clean TiN(100), reaction Ru(tmm)(CO)3 → Ru(tmm)(CO)2* + CO* (Ru(tmm)(CO)3 = tricarbonyl(trimethylenemethane)ruthenium) at a full inhibitor layer of aniline (bound by aniline → C6H6N* + ½ H2; 4.5 per nm²), 1.78 nm² cell, gas at 10 Pa
functional: transition-state theory on optB88-vdW//r2SCAN+rVV10
remark: not checked against measurements; from a constrained structure, not a true saddle; its electronic state is in doubt; the inhibitors move aside, over an unknown barrier; with estimated vibrations
Arrhenius parameter E<sub>a</sub> for the rate constant from the adsorbed state at 250 °C: 4.63 eV
log10 of the first-order rate constant for reaction of the adsorbed species, in s⁻¹, at 250 °C: -33.3
log10 of the reactive sticking coefficient at 250 °C: -46.8

clean (111) surface of copper, reaction Hf(NMe2)4 → C8H23HfN4* + H* (by C-H scission; Hf(NMe2)4 = tetrakis(dimethylamido)hafnium) at a full inhibitor layer of 1-hexyne (bound by BuCCH → C6H9* + ½ H2; 6.1 per nm²), less one molecule per cell,, 1.48 nm² cell, gas at 10 Pa
functional: transition-state theory on optB88-vdW//r2SCAN+rVV10
remark: not checked against measurements; a surface atom is drawn up, over an unknown barrier; from a constrained structure, not a true saddle; with estimated vibrations
Arrhenius parameter E<sub>a</sub> for the rate constant from the adsorbed state at 250 °C: 3.84 eV
log10 of the first-order rate constant for reaction of the adsorbed species, in s⁻¹, at 250 °C: -27.1
log10 of the reactive sticking coefficient at 250 °C: -36.7

clean (0001) surface of ruthenium, reaction Ru(tmm)(CO)3 → Ru(tmm)(CO)2* + CO* (Ru(tmm)(CO)3 = tricarbonyl(trimethylenemethane)ruthenium) at a full inhibitor layer of butanethiol (bound by BuSH → C4H9S* + ½ H2; 5.7 per nm²), 1.57 nm² cell, gas at 10 Pa
functional: transition-state theory on rev-vdW-DF2//r2SCAN+rVV10
remark: not checked against measurements; from a constrained structure, not a true saddle; the inhibitors move aside, over an unknown barrier; the top may be a constrained point on the way into the layer; with estimated vibrations
Arrhenius parameter E<sub>a</sub> for the rate constant from the adsorbed state at 250 °C: 4.65 eV
log10 of the first-order rate constant for reaction of the adsorbed species, in s⁻¹, at 250 °C: -32.4
log10 of the reactive sticking coefficient at 250 °C: -48.0

a-SiO<sub>2</sub> slab with 4.1 surface OH per nm², reaction O-H* + Ru(tmm)(CO)3 → O-Ru(CO)3(tmm·H)* (Ru(tmm)(CO)3 = tricarbonyl(trimethylenemethane)ruthenium) at a full inhibitor layer of trimethoxy(propyl)silane (bound by Si(nPr)(OMe)3 + H* → SiC5H13O2* + CH4O; 2.8 per nm²), less one molecule per cell,, 1.45 nm² cell, gas at 10 Pa
functional: transition-state theory on r2SCAN+rVV10
remark: not checked against measurements; an unconfirmed saddle; one patch of a glass that a learned potential made; the slab has a lower form; with estimated vibrations
Arrhenius parameter E<sub>a</sub> for the rate constant from the adsorbed state at 250 °C: 1.36 eV
base-10 logarithm of the Arrhenius A factor for reaction from the adsorbed precursor state in s⁻¹ at 250 °C: 12.1
log10 of the first-order rate constant for reaction of the adsorbed species, in s⁻¹, at 250 °C: -1.0
base-10 logarithm of the reverse rate coefficient in s⁻¹ at 250 °C: 4.4
lg(r<sub>f</sub> / s⁻¹) per site, reverse reaction excluded, T = 250 °C: -7.4